{"compound": "BST 50/50", "space_group": "Cm, monoclinic", "method": "vdW-DF-cx", "calculated VBM–CBM gap [eV]": 2.10, "experiment": "Ba0.5Sr0.5TiO3 (alloy, Pm-3m): optical gap 3.05 eV (film, spin-coated at 5500 rpm on Si(100), annealed 850 C, reflectance Tauc plot)"}
{"compound": "SnSi2Ge3", "space_group": "P3m1", "system": "-0.5% uniaxial strain along [0001]", "method": "B3LYP", "calculated VBM–CBM gap [eV]": 0.99}